bilayer of GaSe-type GaInS2 (S-Ga-In-S from the bottom) on GaSe-type GaInS2 (S-In-Ga-S from the bottom) in AbbA CbbC stacking, sites lettered from the bottom, anions in capitals
functional: HSE06 on r2SCAN+rVV10 geometries
remark: not checked against measurements
calculated band gap: 2.46 eV

gaseous SiF2(NH2)2, name: diaminodifluorosilane
functional: binary-encounter-Bethe (BEB) theory on Hartree-Fock orbitals with an ωB97M-V threshold
remark: this method missed its lab check
peak total electron-impact ionization cross section: 8.97 Å²

intermetallic OsAl (#221), freestanding NW (wire axis ∥ [100], D = 0.96 nm), 16 atoms per repeat, as Al8Os8
functional: RPBE on rescaled r2SCAN geometries
remark: not checked against measurements; partly reconstructed from the ideal cut
excess energy over the bulk crystal (0 K): 0.879 eV/atom
excess energy per nominal surface area (0 K): 2.44 J/m²

an O vacancy with added 2 H near the interface of amorphous Al2O3 on monolayer MoS2, 1.5 Å into the amorphous Al2O3 from interface 1
functional: r2SCAN+rVV10
remark: one site in one model; the passivant doesn't stay bonded at the defect; this method missed its lab check
O-H bond length (charge state +4): 0.980 Å
harmonic O-H stretch wavenumber (charge state +4): 3432 cm-1
anharmonic O-H stretch wavenumber (charge state +4): 3152 cm-1
harmonic O-D stretch wavenumber (charge state +4): 2499 cm-1
anharmonic O-D stretch wavenumber (charge state +4): 2351 cm-1

the aqueous cleavage of the Hf-O bond of HfF3-OHf(OH)3 (a cluster model of HfO2) by HCl, 3 further explicit waters, etchant at 1 mol/L, its parts already together, a path on which the metal first binds the new group
functional: LC-ωPBE-D3(BJ)/SMD//B3LYP-D4
remark: this method missed its lab check; the metal has fewer neighbors than in many solids, so may react far more easily than its film; the metal may hold too few waters; ωB97M-V's barriers on metals are below measured ones; forms with a further bridge, which can be much lower, were left out
Gibbs energy barrier at 25 °C (largest rise from the reactants or any minimum reached first): 66.4 kJ/mol
log10 of the Eyring rate per bond in s⁻¹ (25 °C, 1 mol/L of preassociated etchant): 1.2

zinc-blende GaAs (F-43m), Cr on Ga's site, charge -1, spin 2, about Cs symmetry, nucleus: Ga with 4 As at 2.41 to 2.46 Å, 4.07 Å from the atom with the most spin, mean of 2 alike
functional: HSE06 hybrid DFT
remark: the isotropic part lacks core polarization
isotropic ⁶⁹Ga hyperfine coupling a: 24.2 MHz
axial ⁶⁹Ga hyperfine coupling b (A∥ = a + 2b): 0.69 MHz

gaseous IrCl3(NH2), name: amidotrichloroiridium
functional: binary-encounter-Bethe (BEB) theory on G0W0 levels//ωB97X-D3(BJ)
remark: not checked against measurements
total electron-impact ionization cross section at 10 eV: 0.0189 Å²
total electron-impact ionization cross section at 12 eV: 0.733 Å²
total electron-impact ionization cross section at 15 eV: 3.31 Å²
total electron-impact ionization cross section at 20 eV: 7.86 Å²
total electron-impact ionization cross section at 30 eV: 13.8 Å²
total electron-impact ionization cross section at 50 eV: 18.5 Å²

lone Hf ad-atom on Ir(100)
functional: RPBE
remark: the same calculation in r2SCAN+rVV10 missed its lab check on barriers
hopping diffusion barrier in the easiest direction: 1.186 eV
barrier for exchange with a surface atom: 1.456 eV

removal of one neutral NiPr2 fragment from the free PCl2(NiPr2)⁻ ion to leave PCl2⁻
functional: ωB97M-V//ωB97X-D3(BJ)
remark: not checked against measurements
dissociation energy at 0 K: 2.29 eV

palladium cluster (n = 3) on a bare TaC(100) substrate, lowest form found, unreacted with the surface
functional: RPBE
remark: the same calculation in r2SCAN+rVV10 missed its lab check; this method wrongly makes the bulk metal magnetic
energy per atom relative to the bulk metal: 0.19 eV

the reaction SiH3CH3* → SiH2CH3* + H* on Si-terminated tetragonal MoSi2(112) precovered with 6.5 Br per nm², 1.24 nm² cell
functional: r2SCAN+rVV10//rev-vdW-DF2
remark: the same calculation in rev-vdW-DF2 missed its lab check on clean surfaces' barriers; the surface itself rearranges; the layer rearranges into a higher form than its reference, and a lower one may exist; the layer has a lower arrangement that the search missed
reverse activation barrier from the separately adsorbed products: 1.24 eV

GaP (F-43m), recoiling Ga atom, bonded to 4 P, 144-atom cell at 0 K, kicked about 3° off [-1-1-1], 68° from pointing at a bonded neighbour, on a line that passes 2.1 Å from the P atom 4.0 Å ahead, one trajectory after a recoil of 9.95 eV
functional: r2SCAN molecular dynamics
potential energy over the perfect crystal's (at 5.15 fs): 0.30 eV
potential energy over the perfect crystal's (at 9.52 fs): 0.78 eV
potential energy over the perfect crystal's (at 11.76 fs): 1.04 eV
potential energy over the perfect crystal's (at 18.68 fs): 1.80 eV
potential energy over the perfect crystal's (at 25.96 fs): 2.60 eV
potential energy over the perfect crystal's (at 39.29 fs): 4.23 eV

Si, Au-Ge pair (Au(Si)–Ge(Si)), net spin 2 μB at charge +1 and 3 μB at charge 0
functional: DD-r2SCAN
remark: the spin is unsure; the carrier changes its orbital on the way; from an extrapolated curve; such barriers missed their lab check, and real ones can be far lower
classical capture barrier from the configuration-coordinate curves (hole capture at charge 0): 0.05 eV

ZnEt2 adsorbate on clean IrO2(110), coverage 0.83 per nm², intact
functional: vdW-DF2
remark: the thin slab distorts; at best metastable, as a reacted form is lower in r2SCAN+rVV10
shortest bond from adsorbate Zn to surface O: 2.07 Å

monoclinic HfO2 (#14), Ti-N pair (Ti(Hf)–N(i)), net spin 0 μB at charge -1 and 1 μB at charge -2, in a metastable form at charge -1
functional: HISS
remark: one charge is never the lowest (negative U); the host also self-traps holes; such barriers missed their lab check, and real ones can be far lower
Marcus capture barrier (hole capture at charge -2): 2.49 eV

amorphous In-Zn-O with In:Zn = 2:1, O atom (bonded to 3 In and 1 Zn; 3.35 Å from the defect) at an O vacancy (charge 0; the missing O was bonded to 3 In; nearest metals In at 1.7 Å, In at 2.1 Å, In at 3.4 Å, In at 3.6 Å and In at 3.8 Å)
functional: LAK on r2SCAN geometries
remark: such values missed their lab check; a learned potential made the glass; it may ionize in a larger cell
quadrupole coupling C_Q of ¹⁷O: -1.82 MHz